First-principles data

crystal & functional & d(C_ads–Ru_surf), shortest [Å] & max. C-H bond length (adsorbate) [Å] & longest intra-adsorbate C-C bond length [Å] \\
\hline
CH2C(CH)CH2 adsorbed on Ru(10-11) & rev-vdW-DF2 & 2.07 & 1.11 & 1.48 \\